Calculated properties

| crystal | space group | system | theory | remark | result |
|---|---|---|---|---|---|
| Ba5SrS3I6 | Cm | - | rVV10 | - | E_form -2.15 eV atom⁻¹ |
| FrCdI3 | C2/m | (001) surface, 12.2 Å film | mBEEF | doubtful: it includes the strain energy of another functional's geometry | surface energy γ 0.07 J/m^2 |
| Zr4Zn2S | C2/m | (100) surface, 8.9 Å film | vdW-DF3-opt2 | doubtful: it includes the strain energy of another functional's geometry | surface energy γ 1.96 J/m^2 |
| WTiSi2C4(11-20) | P3m1 | 7.9 Å film | r²SCAN+SOC | - | workfunction 4.20 eV |
| FeCoNi4 | P3m1 | - | DFT (r2SCAN) | - | density of states within about 0.4 eV of the Fermi energy 1.024 states/eV per atom; spin polarisation near the Fermi level -72.80 %; max. atomic spin moment ms 2.864 μB |
| Rb2SbF5 | Cmcm | - | hybrid DFT (HSE06) | - | E_form -2.69 eV atom⁻¹ |
| Sc3Mn2IrSnGe2 | Amm2 | - | vdW-DF-cx | - | density of states within about 0.4 eV of the Fermi energy 0.729 states/eV per atom; spin polarisation near the Fermi level -27.60 %; max. atomic spin moment ms 3.300 μB |
| Ti8Co2PdSb4 | C2 | substitutional Ta on the Ti site (TaTi), 1 in 16 | vdW-DF3-opt2 | doubtful: it includes the strain energy of another functional's geometry | ΔE_sub 0.66 eV |